Cs2KSb2Br9 [No. 164] by r²SCAN+rVV10 => V/N 36 Å³ per atom